Simulation summary

LaPtAl in Pnma, r2SCAN structure, axes b < a < c by r²SCAN with spin–orbit coupling → specific Sharvin conductance, (001) plane 0.165 ×10¹⁵ S/m², specific Sharvin conductance, (100) plane 0.249 ×10¹⁵ S/m², specific Sharvin conductance, (010) plane 0.220 ×10¹⁵ S/m², specific Sharvin conductance, (110) plane 0.243 ×10¹⁵ S/m², specific Sharvin conductance, (101) plane 0.218 ×10¹⁵ S/m², specific Sharvin conductance, (011) plane 0.212 ×10¹⁵ S/m²
La-Ni-Al compound LaNi2Al3 in Cmcm, structure relaxed with r2SCAN, axes chosen so that a > b > c by LAK → specific Sharvin conductance, (001) plane 0.331 ×10¹⁵ S/m², specific Sharvin conductance, (100) plane 0.424 ×10¹⁵ S/m², specific Sharvin conductance, (010) plane 0.363 ×10¹⁵ S/m², specific Sharvin conductance, (110) plane 0.395 ×10¹⁵ S/m², specific Sharvin conductance, (101) plane 0.348 ×10¹⁵ S/m², specific Sharvin conductance, (011) plane 0.325 ×10¹⁵ S/m²
strontium palladium arsenide (SrPdAs) in P63/mmc, r2SCAN-optimized geometry by r2SCAN meta-GGA → specific Sharvin conductance, (0001) plane 0.128 ×10¹⁵ S/m², specific Sharvin conductance, (10-10) plane 0.543 ×10¹⁵ S/m², specific Sharvin conductance, (11-20) plane 0.561 ×10¹⁵ S/m², specific Sharvin conductance, (10-11) plane 0.508 ×10¹⁵ S/m²
NaPt3B in P6/mmm, r2SCAN structure by HSE06 hybrid DFT → specific Sharvin conductance, (0001) plane 0.518 ×10¹⁵ S/m², specific Sharvin conductance, (10-10) plane 0.458 ×10¹⁵ S/m², specific Sharvin conductance, (11-20) plane 0.474 ×10¹⁵ S/m², specific Sharvin conductance, (10-11) plane 0.537 ×10¹⁵ S/m²
lanthanum aluminum germanide (La2Al3Ge4) in Cmce, crystal structure from r2SCAN, cell edges a, c, b in order of increasing length by r²SCAN with spin–orbit coupling → specific Sharvin conductance, (111) plane 0.313 ×10¹⁵ S/m²
Y3Rh3Ga8 in Immm, r2SCAN structure, axes a < b < c by HSE06 hybrid DFT → specific Sharvin conductance, (001) plane 0.255 ×10¹⁵ S/m², specific Sharvin conductance, (100) plane 0.404 ×10¹⁵ S/m², specific Sharvin conductance, (010) plane 0.404 ×10¹⁵ S/m², specific Sharvin conductance, (110) plane 0.408 ×10¹⁵ S/m², specific Sharvin conductance, (101) plane 0.398 ×10¹⁵ S/m², specific Sharvin conductance, (011) plane 0.364 ×10¹⁵ S/m²
Heusler Au2InSc, r2SCAN-optimized geometry by LAK → specific Sharvin conductance, (001) plane 0.643 ×10¹⁵ S/m², specific Sharvin conductance, (110) plane 0.653 ×10¹⁵ S/m², specific Sharvin conductance, (111) plane 0.697 ×10¹⁵ S/m²
yttrium iridium germanide (Y2Ir3Ge5) in Ibam, r2SCAN-optimized geometry with lattice parameters c < a < b by LAK → specific Sharvin conductance, (111) plane 0.248 ×10¹⁵ S/m²
YPd in Cmcm by HSE06 hybrid DFT (remark: not checked against measurements) → specific Sharvin conductance, (111) plane 0.659 ×10¹⁵ S/m², direction-averaged specific Sharvin conductance 0.593 ×10¹⁵ S/m²
L11 PtCu in R-3m by r2SCAN meta-GGA (remark: not checked against measurements) → specific Sharvin conductance, (0001) plane 0.506 ×10¹⁵ S/m², specific Sharvin conductance, (10-10) plane 1.00 ×10¹⁵ S/m², specific Sharvin conductance, (11-20) plane 1.04 ×10¹⁵ S/m², specific Sharvin conductance, (10-11) plane 1.01 ×10¹⁵ S/m², direction-averaged specific Sharvin conductance 0.907 ×10¹⁵ S/m²
KAu3Sn3 in Pmmn, r2SCAN structure, axes a < b < c by r2SCAN meta-GGA → specific Sharvin conductance, (001) plane 0.394 ×10¹⁵ S/m², specific Sharvin conductance, (100) plane 0.401 ×10¹⁵ S/m², specific Sharvin conductance, (010) plane 0.312 ×10¹⁵ S/m², specific Sharvin conductance, (110) plane 0.382 ×10¹⁵ S/m², specific Sharvin conductance, (101) plane 0.394 ×10¹⁵ S/m², specific Sharvin conductance, (011) plane 0.338 ×10¹⁵ S/m²
lutetium telluride (Lu8Te) in P-62m, r2SCAN-optimized geometry by HSE06 hybrid DFT → specific Sharvin conductance, (0001) plane 0.527 ×10¹⁵ S/m², specific Sharvin conductance, (10-10) plane 0.200 ×10¹⁵ S/m², specific Sharvin conductance, (11-20) plane 0.202 ×10¹⁵ S/m², specific Sharvin conductance, (10-11) plane 0.487 ×10¹⁵ S/m²
Na-Au-Sn compound NaAuSn in Pnma, geometry optimized at the r²SCAN level, axis convention b < a < c by HSE06 hybrid DFT → specific Sharvin conductance, (111) plane 0.314 ×10¹⁵ S/m²
calcium rhodium phosphide (CaRh2P2) in I4/mmm, r2SCAN-optimized geometry by r2SCAN meta-GGA → specific Sharvin conductance, (001) plane 0.493 ×10¹⁵ S/m², specific Sharvin conductance, (100) plane 0.299 ×10¹⁵ S/m², specific Sharvin conductance, (110) plane 0.298 ×10¹⁵ S/m², specific Sharvin conductance, (101) plane 0.329 ×10¹⁵ S/m², specific Sharvin conductance, (111) plane 0.316 ×10¹⁵ S/m²
YPdGa in Pnma, r2SCAN structure, axes b < a < c by r²SCAN with spin–orbit coupling → specific Sharvin conductance, (111) plane 0.491 ×10¹⁵ S/m²
La-Au compound LaAu in Cmcm, crystal structure from r2SCAN, cell edges a, c, b in order of increasing length by LAK → specific Sharvin conductance, (111) plane 0.475 ×10¹⁵ S/m²
copper selenide (CuSe) in Cmcm, r2SCAN-relaxed structure, a < b < c by LAK → specific Sharvin conductance, (111) plane 0.377 ×10¹⁵ S/m²
B2 LuAu in Pm-3m, r2SCAN structure by HSE06 hybrid DFT → specific Sharvin conductance, (001) plane 0.616 ×10¹⁵ S/m², specific Sharvin conductance, (110) plane 0.703 ×10¹⁵ S/m², specific Sharvin conductance, (111) plane 0.753 ×10¹⁵ S/m²
lanthanum nickel silicide (LaNiSi) in I41md, r2SCAN-optimized geometry by r²SCAN with spin–orbit coupling → specific Sharvin conductance, (001) plane 0.247 ×10¹⁵ S/m², specific Sharvin conductance, (100) plane 0.385 ×10¹⁵ S/m², specific Sharvin conductance, (110) plane 0.410 ×10¹⁵ S/m², specific Sharvin conductance, (101) plane 0.381 ×10¹⁵ S/m², specific Sharvin conductance, (111) plane 0.405 ×10¹⁵ S/m²
LaZnSn in P63/mmc, r2SCAN structure by DFT (PBEsol) → specific Sharvin conductance, (0001) plane 0.0794 ×10¹⁵ S/m², specific Sharvin conductance, (10-10) plane 0.122 ×10¹⁵ S/m², specific Sharvin conductance, (11-20) plane 0.123 ×10¹⁵ S/m², specific Sharvin conductance, (10-11) plane 0.121 ×10¹⁵ S/m²
Ca-Rh-In compound CaRhIn in Pnma, geometry optimized at the r²SCAN level, axis convention b < a < c by LAK → specific Sharvin conductance, (111) plane 0.540 ×10¹⁵ S/m²
Hf-Al compound Hf2Al in I4/mcm, r2SCAN-optimized geometry by r2SCAN meta-GGA → specific Sharvin conductance, (001) plane 0.697 ×10¹⁵ S/m², specific Sharvin conductance, (100) plane 0.451 ×10¹⁵ S/m², specific Sharvin conductance, (110) plane 0.446 ×10¹⁵ S/m², specific Sharvin conductance, (101) plane 0.646 ×10¹⁵ S/m², specific Sharvin conductance, (111) plane 0.605 ×10¹⁵ S/m²
barium aluminum germanide (Ba3Al2Ge2) in Immm, r2SCAN-relaxed structure, a < b < c by r²SCAN with spin–orbit coupling → specific Sharvin conductance, (111) plane 0.220 ×10¹⁵ S/m²
Li-Mg-In compound Li2MgIn in Fm-3m by DFT (PBEsol) (remark: not checked against measurements) → specific Sharvin conductance, (001) plane 0.637 ×10¹⁵ S/m², specific Sharvin conductance, (110) plane 0.661 ×10¹⁵ S/m², specific Sharvin conductance, (111) plane 0.685 ×10¹⁵ S/m², direction-averaged specific Sharvin conductance 0.663 ×10¹⁵ S/m²
Lu-Cu compound LuCu5 in F-43m, r2SCAN-optimized geometry by DFT (PBEsol) → specific Sharvin conductance, (001) plane 0.501 ×10¹⁵ S/m², specific Sharvin conductance, (110) plane 0.526 ×10¹⁵ S/m², specific Sharvin conductance, (111) plane 0.518 ×10¹⁵ S/m²
hafnium cobalt arsenide (HfCoAs) in Pnma, geometry optimized at the r²SCAN level, axis convention b < a < c by r²SCAN with spin–orbit coupling (remark: its Fermi surface is small, so slight doping could change this greatly) → specific Sharvin conductance, (001) plane 0.0325 ×10¹⁵ S/m², specific Sharvin conductance, (100) plane 0.0305 ×10¹⁵ S/m², specific Sharvin conductance, (010) plane 0.0460 ×10¹⁵ S/m², specific Sharvin conductance, (110) plane 0.0430 ×10¹⁵ S/m², specific Sharvin conductance, (101) plane 0.0343 ×10¹⁵ S/m², specific Sharvin conductance, (011) plane 0.0442 ×10¹⁵ S/m²
Y-Rh-Sn compound Y2Rh3Sn5 in Cmc21, crystal structure from r2SCAN, cell edges a, c, b in order of increasing length by r2SCAN meta-GGA → specific Sharvin conductance, (001) plane 0.220 ×10¹⁵ S/m², specific Sharvin conductance, (100) plane 0.522 ×10¹⁵ S/m², specific Sharvin conductance, (010) plane 0.131 ×10¹⁵ S/m², specific Sharvin conductance, (110) plane 0.515 ×10¹⁵ S/m², specific Sharvin conductance, (101) plane 0.472 ×10¹⁵ S/m², specific Sharvin conductance, (011) plane 0.217 ×10¹⁵ S/m²
Pd-In compound Pd5In3 in Pbam, r2SCAN-optimized geometry with lattice parameters c < a < b by LAK → specific Sharvin conductance, (111) plane 0.501 ×10¹⁵ S/m²
Zr4NiP in P4/mcc, r2SCAN structure by r²SCAN with spin–orbit coupling → specific Sharvin conductance, (001) plane 0.433 ×10¹⁵ S/m², specific Sharvin conductance, (100) plane 0.367 ×10¹⁵ S/m², specific Sharvin conductance, (110) plane 0.373 ×10¹⁵ S/m², specific Sharvin conductance, (101) plane 0.430 ×10¹⁵ S/m², specific Sharvin conductance, (111) plane 0.421 ×10¹⁵ S/m²
Pd-Al compound PdAl in P213 by HSE06 hybrid DFT (remark: not checked against measurements) → specific Sharvin conductance, (001) plane 0.414 ×10¹⁵ S/m², specific Sharvin conductance, (110) plane 0.402 ×10¹⁵ S/m², specific Sharvin conductance, (111) plane 0.417 ×10¹⁵ S/m², direction-averaged specific Sharvin conductance 0.412 ×10¹⁵ S/m²
rock-salt YSe in Fm-3m, r2SCAN structure by r²SCAN with spin–orbit coupling (remark: the lattice has imaginary phonons at 295 K in one or more functionals) → specific Sharvin conductance, (001) plane 0.640 ×10¹⁵ S/m², specific Sharvin conductance, (110) plane 0.709 ×10¹⁵ S/m², specific Sharvin conductance, (111) plane 0.734 ×10¹⁵ S/m²
Y-Cd compound YCd3 in Cmcm, r2SCAN-optimized geometry with lattice parameters c < a < b by r²SCAN with spin–orbit coupling → specific Sharvin conductance, (001) plane 0.554 ×10¹⁵ S/m², specific Sharvin conductance, (100) plane 0.402 ×10¹⁵ S/m², specific Sharvin conductance, (010) plane 0.422 ×10¹⁵ S/m², specific Sharvin conductance, (110) plane 0.409 ×10¹⁵ S/m², specific Sharvin conductance, (101) plane 0.521 ×10¹⁵ S/m², specific Sharvin conductance, (011) plane 0.544 ×10¹⁵ S/m²